ordered Hf₀.₇₅Ti₀.₂₅Se₂, 2D slab, -0.5% uniaxial strain in its plane, at right angles to a shortest lattice vector by HSE06 hybrid DFT -> electron affinity 5.0 eV
zinc silicon nitride (space group R3m) by r2SCAN+rVV10 -> hole mass (harmonic mean over directions) 0.678 m_e
In₃P₂As (space group P3m1) by DFT-LDA -> lattice constant a 4.166 Å, lattice constant c 10.21 Å, density 5.210 g/cm³, mean distance to the nearest neighbour 2.536 Å, shortest distance from As to its first shell of neighbours 2.577 Å, longest distance from As to its first shell of neighbours 2.602 Å
Ba2SnTiO6 (space group P4mm), +3% shear strain between [001] and [100] by GGA-PBEsol -> electron effective mass 0.51 m_e
In3AlN2Sb2 (space group Cmm2) by GGA-PBEsol -> density of states within about 0.2 eV of the Fermi level 0.272 states/eV per atom
YScIn2N4 (space group R-3m), -4.5% uniaxial strain along [11-20], other dimensions held by r2SCAN meta-GGA -> mean distance to the nearest neighbour 2.272 Å, shortest distance from In to its first shell of neighbours 2.290 Å, longest distance from In to its first shell of neighbours 2.360 Å
ordered Ge₀.₄Si₀.₆ (space group R3m), +3% biaxial strain in the (0001) plane by Tersoff (force field) -> volume 22 Å³/atom
AuBr, sheet, +1.5% uniaxial strain in its plane, at right angles to a shortest lattice vector by HSEsol -> computed smallest direct gap 2.997 eV
SnSi₃C₂Ge₂ (space group Cm), -1% biaxial strain in the (010) plane by GFN1-xTB (tight binding) -> volume 16 Å³/atom
SiCl₃ (space group C2/m) by MACE-MPA-0+D3(BJ) (machine-learned potential) -> volume 32 Å³/atom
rocksalt lutetium monosulfide by PET-OMAD-S (machine-learned potential) -> longitudinal speed of sound in a polycrystal 4.160 km/s, transverse speed of sound in a polycrystal 1.850 km/s, elastic Debye temperature 233.9 K
Gd2GaAl5 (space group Cmcm) by PBE+U -> volume 21 Å³/atom